According to r²SCAN+D3(BJ), a neutral Zr-on-Nb antisite in HfZrNbS6 [P3m1] (36-atom cell) has an average displacement of first-nearest-neighbor atoms away from the defect site of 0.053 Å and a maximum host-atom displacement of 0.055 Å.
According to PBE, the neutral Ti_Hf defect in Hf₂ZrTiO₈ [#12] (36-site supercell) has an average displacement of first-nearest-neighbor atoms away from the defect site of -0.072 Å and a maximum host-atom displacement of 0.189 Å.
At the PBEsol level, a neutral In-on-Sc antisite (site 2 of 2) in Sc4InN5 [R-3m] (30-atom cell) shows an average displacement of first-nearest-neighbor atoms away from the defect site of 0.072 Å and a maximum host-atom displacement of 0.073 Å.
At the PBEsol level, a neutral Hg-on-Pb antisite in Ti4HgPbC2 [P-6m2] (32-atom cell) shows an average displacement of first-nearest-neighbor atoms away from the defect site of -0.010 Å and a maximum host-atom displacement of 0.025 Å.
At the PBEsol level, the neutral V_Si defect (next to 1 Ge and 3 Si) in GeSi₃ [#38] (32-atom supercell at +0.75% (112̄0) epitaxial strain) shows an average displacement of first-nearest-neighbor atoms away from the defect site of 0.393 Å and a maximum host-atom displacement of 0.707 Å.
At the PBEsol level, the neutral V_Al defect in InAlN₂ [#156] (36-site supercell) shows an average displacement of first-nearest-neighbor atoms away from the defect site of 0.355 Å and a maximum host-atom displacement of 0.394 Å.
According to PBE, the neutral V_O defect (4-fold site) in tetragonal SrTiO₃ [#140] (40-site supercell) has an average displacement of first-nearest-neighbor atoms away from the defect site of 0.083 Å and a maximum host-atom displacement of 0.164 Å.
According to PBEsol, the neutral Cu_Ag defect in PdAgCu₂ [#123] (32-site supercell) has an average displacement of first-nearest-neighbor atoms away from the defect site of -0.053 Å and a maximum host-atom displacement of 0.063 Å.